Simulation summary

According to optB86b-vdW on r2SCAN geometries, Co diffusing by the vacancy mechanism in nickel monoaluminide (NiAl) [Pm$\bar{3}$m] (on Al's site, paired with a vacancy of Al) (remark: not checked against measurements; an upper bound; activation energies built on it missed their lab check) has a 3D migration barrier of 1.81 eV and an E$_{saddle}$,max (solute hops) − E$_{min}$ (solute–vacancy pair) of 1.00 eV.